Calculated properties

the gas-phase protolysis WCl4F + HF → WCl3F2 + HCl; transition-state theory with Eckart tunneling on CCSD(T)//ωB97X-D3(BJ) (remark: the same calculation in ωB97M-V missed its lab check on rates; strong spin-orbit coupling is left out; its basis overbinds saddles with such heavy atoms, so the barrier is probably too low); base-10 logarithm of the limiting high-pressure rate constant k∞ in cm³ molecule⁻¹ s⁻¹ at 100 °C -14.2; base-10 logarithm of the limiting high-pressure rate constant k∞ in cm³ molecule⁻¹ s⁻¹ at 200 °C -13.9; base-10 logarithm of the limiting high-pressure rate constant k∞ in cm³ molecule⁻¹ s⁻¹ at 300 °C -13.8; base-10 logarithm of the limiting high-pressure rate constant k∞ in cm³ molecule⁻¹ s⁻¹ at 400 °C -13.6
gas-phase reaction Rh(hfac)(CO)2 + Si2H6 → Rh(SiH3)2(hfac)(CO)2, hfac: hexafluoroacetylacetonate; transition-state theory with Eckart tunneling on r²SCAN-D4//ωB97X-D3(BJ) (remark: the same calculation in ωB97M-V missed its lab check on rates; may be far slower at low pressure); base-10 logarithm of the limiting high-pressure rate constant k∞ in cm³ molecule⁻¹ s⁻¹ at 100 °C -23.9; base-10 logarithm of the limiting high-pressure rate constant k∞ in cm³ molecule⁻¹ s⁻¹ at 200 °C -22.0; base-10 logarithm of the limiting high-pressure rate constant k∞ in cm³ molecule⁻¹ s⁻¹ at 300 °C -20.7; base-10 logarithm of the limiting high-pressure rate constant k∞ in cm³ molecule⁻¹ s⁻¹ at 400 °C -19.8
reaction of SiH2FI with HF to form SiH2F2 and HI in the gas phase; transition-state theory with Eckart tunneling on PBE0-D3(BJ)//ωB97X-D3(BJ) (remark: the same calculation in ωB97M-V missed its lab check on rates); base-10 logarithm of the limiting high-pressure rate constant k∞ in cm³ molecule⁻¹ s⁻¹ at 100 °C -24.5; base-10 logarithm of the limiting high-pressure rate constant k∞ in cm³ molecule⁻¹ s⁻¹ at 200 °C -22.1; base-10 logarithm of the limiting high-pressure rate constant k∞ in cm³ molecule⁻¹ s⁻¹ at 300 °C -20.4; base-10 logarithm of the limiting high-pressure rate constant k∞ in cm³ molecule⁻¹ s⁻¹ at 400 °C -19.3
reaction of MoF6 with HBr to form MoBrF5 and HF in the gas phase; transition-state theory with Eckart tunneling on r²SCAN-D4//ωB97X-D3(BJ) (remark: the same calculation in ωB97M-V missed its lab check on rates; part of the path wasn't followed, so the barrier may be higher); base-10 logarithm of the limiting high-pressure rate constant k∞ in cm³ molecule⁻¹ s⁻¹ at 100 °C -24.1; base-10 logarithm of the limiting high-pressure rate constant k∞ in cm³ molecule⁻¹ s⁻¹ at 200 °C -21.7; base-10 logarithm of the limiting high-pressure rate constant k∞ in cm³ molecule⁻¹ s⁻¹ at 300 °C -20.1; base-10 logarithm of the limiting high-pressure rate constant k∞ in cm³ molecule⁻¹ s⁻¹ at 400 °C -18.9